LaYRu4 [F-43m] | r²SCAN | mean atomic volume 18 Å^3/atom